Calculated properties

r2SCAN run on AgTeO₃ [P2₁/m, no. 11] finished: energy offset between the first and second valence bands = 0.00 eV
r²SCAN+rVV10 run on Cs₅SbO [Immm, no. 71] finished: hole effective mass along b = 0.35 m0, m_h* along a = 3.5 m0, hole effective mass along c = 12 m0
r2SCAN run on PbO₂ [I4/m, no. 87] finished: Pugh ratio (K/G) = 4.64, longitudinal acoustic velocity = 3.57 km s⁻¹, v_t = 1.46 km s⁻¹, mean sound speed = 1.65 km s⁻¹, T_Debye = 189 K, theoretical minimum κ_L = 0.53 W m-1 K-1
r2SCAN run on Sc₁₄ZrAl [Amm2, no. 38] finished: mean atomic volume = 24.1 Å³/atom
r²SCAN+rVV10 run on C₂₄H₁₉NO₅S [P1, no. 1] finished: elastic modulus c44 = 7.0 GPa, elastic modulus c55 = 9.9 GPa, elastic modulus c66 = 7.0 GPa, elastic modulus c14 = -1.5 GPa, elastic modulus c15 = -0.2 GPa, elastic modulus c16 = 0.0 GPa
r²SCAN+U run on Mg₁₄ZnNiO₁₆ [Pmmm, no. 47] finished: ΔH_f = -2.85 eV per atom
r²SCAN+rVV10 run on KPuGeS₃ [P2₁/m, no. 11] finished: Pu magnetic moment = 4.70 Bohr magnetons
r2SCAN run on Mg₆AgGa₃ [P2₁/m, no. 11] finished: average QTAIM atomic volume of Mg = 7.6 Å³, average QTAIM atomic volume of Ag = 35.8 Å³, average QTAIM atomic volume of Ga = 36.3 Å³
r2SCAN run on Y₅Ru₄Ag [P4/mmm, no. 123] finished: ε_2 at 3 eV excluding the intraband (Drude) term = 9.5, ε_2 at 5 eV excluding the intraband (Drude) term = 9.0
r²SCAN+rVV10 run on C13H22O [P21] finished: d_NN(C–H) = 1.09 Å, d_NN(C–O) = 1.22 Å, C–C nearest-neighbor distance = 1.51 Å
r²SCAN+rVV10 shifted to the HSE06 gap run on AcHAt₂ [R3m, no. 160] finished: E_onset (direct absorption, α = 1/μm) = 4.06 eV, calculated absorption onset relative to the band gap = 0.18 eV, E_onset (direct absorption, α = 10/μm) = 4.18 eV, α_dir(589 nm) = 0.00 per μm, theoretical maximum power conversion efficiency of a 0.5 μm thick solar cell from direct absorption = 0.0 %
r2SCAN run on Er₂Al₃Ge₄ [Cmce, no. 64] finished: G-modulus = 45.0 GPa, elastic modulus = 115 GPa, Poisson's ratio = 0.27, crystal density = 6.90 g/cm³, hydrostatic bulk modulus = 82.7 GPa, elastic anisotropy index Aᵁ = 0.31